formula  space group  case  theory  remark  result
perovskite-type SrTiO3/SrHfO3 superlattice with (001) interfaces  -  1 and 3 cation planes in turn, stress-free, space group Pc, pseudocubic axes a ≤ b  PBEsol on r2SCAN+rVV10 geometries  not checked against measurements  mean Born effective charge of Sr along a 2.52 e; mean Born effective charge of Sr along b 2.52 e; mean Born effective charge of Sr along c 2.54 e; mean Born effective charge of Ti along a 5.54 e; mean Born effective charge of Ti along b 5.54 e; mean Born effective charge of Ti along c 5.47 e
hexagonal ZrB2  P6/mmm  gallium diffusion by exchange with a vacancy, on Zr's site, paired with a vacancy of Zr  RPBE on r2SCAN geometries  not checked against measurements; may not be converged with the cell's size  solute-vacancy binding energy (positive if they attract) 0.33 eV
Sn-doped polar orthorhombic ZrO2 (Pca2₁) with Sn on 6.25% of cation sites  -  (001) film at +2% biaxial strain, one quasi-random Zr30Sn2O64 cell  HSE06 on r2SCAN+rVV10 geometries  not checked against measurements  calculated band gap (counting any defect levels) 5.32 eV
LiF(100)  -  ligand transfer F* + SiI(CH3)3 → I* + SiF(CH3)3, which hands I to a top Li atom (originally bonded to 5 F), 1.18 nm² cell  HSE06-D3(BJ)//r2SCAN+rVV10  not checked against measurements; the product has a lower form  reaction energy (from the separated reactants to the separated products) 1.06 eV; desorption energy of the gaseous product 1.34 eV
bare bixbyite In2O3(111)  -  etch step ClF3(g) → ClF2 (on 1 In and 1 O) + F (on 2 In) (ClF3 breaking its Cl-F bond), 1.78 nm² cell  r2SCAN+rVV10  -  zero-point correction to the activation barrier (from the adsorbed state) -0.01 eV; zero-point correction to the transition-state energy (relative to the separated reactants) 0.01 eV; zero-point correction to the adsorption energy before reaction 0.01 eV; zero-point correction to the reaction energy (from the separated reactants to the product) 0.02 eV
alpha-Al2O3  -  interstitial hydrogen atom neighboring zinc substituting for aluminum, in its lowest form at each charge  HSE  the supercell may bias an open shell's anisotropy; not checked against measurements  slope of the formation energy with tensile biaxial strain in the (001) plane (charge +2, Fermi level at the valence band top) -144 meV/%; slope of the formation energy with tensile strain under uniaxial stress along [100] (charge +2, Fermi level at the valence band top, minimum over orientations) -67 meV/%; slope of the formation energy with tensile strain under uniaxial stress along [100] (charge +2, Fermi level at the valence band top, maximum over orientations) -42 meV/%
decomposition of adsorbed Rh(acac)3 to adsorbed Rh(acac)2 and adsorbed acetylacetonate on the rhodium (111) surface precovered with 23.5 boron atoms per square nanometer  -  1.57 nm² cell, acac: acetylacetonate  r2SCAN+rVV10//rev-vdW-DF2  the same calculation in rev-vdW-DF2 missed its lab check on clean surfaces' barriers; the layer has a lower arrangement that the search missed; the surface itself rearranges; the energy of spin polarization is rev-vdW-DF2's; the search may have missed a lower arrangement of the layer; DFT didn't follow the whole path; the slab's lower magnetic state isn't used  energy of the transition state relative to the gas-phase reactant -0.59 eV
adsorbate-free Ir(111)  -  band of the rock of CH3 bonded to C (mixed with the bend of CH bonded to two C and Ir; 3 modes per cell) at the reacting site after the step Pt(MeCp)Me3 → Pt(MeCp)Me2* + Me*, 1.0 nm² cell  r2SCAN+rVV10  such values missed their lab check in r2SCAN+rVV10; other bonds also changed, which the equation doesn't show; the product may have lower forms  harmonic wavenumber of the band's lowest mode 980 cm-1; harmonic wavenumber of the band's highest mode 1018 cm-1
hexagonal La2O3  P-3m1  carbon substituting for oxygen, net spin 1 μB at charge +1 and 2 μB at charge 0, in a metastable form at charge 0  HSE  one charge is never the lowest (negative U); the host also self-traps holes; from an extrapolated curve; such barriers missed their lab check, and real ones can be far lower  Marcus capture barrier (hole capture at charge 0) 2.42 eV
β-Si3N4(0001) surface terminated with 6.0 NH2 and 6.0 NH per nm²  -  band of the N-H stretch of hydrogen-bonded NH bonded to two Si (the lower in wavenumber of 2 such; one mode per cell) at the reacting site after the step N-H* + SiCl4 → N-SiCl3* + HCl, 1.5 nm² cell  GGA-PBEsol  such values missed their lab check in r2SCAN+rVV10; the product may have lower forms  harmonic wavenumber 2698 cm-1
hydroxylated monoclinic HfO2(-111), with 2.3 terminal OH and 2.3 bridging OH per nm²  -  band of the antisymmetric Hf-O stretch of O bonded to three Hf and Si (mixed with the skeletal bend at Si bonded to three Cl and two O; one mode per cell) at the reacting site after the step O-H* + SiCl4 → O-SiCl3* + HCl, 1.3 nm² cell  GGA-PBEsol  the product may have lower forms  mean length of the stretching bonds 2.301 Å
amorphous In-Ga-Zn oxide (In:Ga:Zn = 2:3:1)  -  O atom (bonded to 1 In and 2 Ga; 3.48 Å from the defect) at interstitial H (charge +1; as a hydroxyl; nearest metals In at 2.5 Å, In at 2.6 Å, In at 2.8 Å, In at 2.9 Å and Ga at 3.1 Å)  r²SCAN  such values missed their lab check; a learned potential made the glass  quadrupole coupling C_Q of ¹⁷O 5.44 MHz; field-gradient asymmetry η 0.03
4H-SiC  P63mc  B on Si's site next to Mg on Si's site, 4H polytype, charge +1, spin 1, on the quasi-cubic site of Si and the quasi-cubic site of Si, about C1 symmetry, nucleus: Si with 4 C at 1.85 to 1.88 Å, 1.85 Å from the atom with the most spin  r2SCAN on HSE06 geometries  -  net spin on the atom (in its Voronoi cell) -0.003 electrons
Si0.5Ge0.5(100)-(2×1), with one Cl on each dimer atom  -  etch step (*Ge)GeCl3 + HCl(g) → *GeH + GeCl4(g) (HCl breaking the last Ge-Ge back bond; once the site has reacted with 2 Cl2), at the Ge that starts bonded to Cl at 2.17, Cl at 2.17, Cl at 2.18 and Ge at 2.57 Å, whose 2.57 Å bond breaks, 1.22 nm² cell  RPBE//r2SCAN+rVV10  not checked against measurements; includes the strain of a crowded layer; one random arrangement of the alloy  adsorption energy before reaction (negative if bound) 0.06 eV
Si vacancy near the interface of nitrided SiO2 on Si(110)  -  8.4 Å into the Si from interface 1, at a site bonded to 4 Si  HSE  one site in one model; this method missed its lab check  transition level above valence band of Si (+1/0) 0.08 eV; transition level below conduction band of Si (+1/0) 1.05 eV; transition level above valence band of amorphous SiO2 (+1/0) 3.55 eV; transition level below conduction band of amorphous SiO2 (+1/0) 3.92 eV; transition level above valence band of Si (0/-1) 0.77 eV; transition level below conduction band of Si (0/-1) 0.35 eV
surface dissociation step SiH2SiH2(ad) → 2 SiH2(ad) on Ti5Si3(0001), Si/Ti termination  -  -  harmonic transition-state theory on rev-vdW-DF2  this method missed its lab check on barriers; the program warned about an electronic state  log10 of the forward rate constant in s⁻¹ (200 °C) 5.5; log10 of the forward rate constant in s⁻¹ (300 °C) 6.8; log10 of the forward rate constant in s⁻¹ (400 °C) 7.8; log10 of the backward rate constant in s⁻¹ (300 °C, per site at unit coverages) 1.6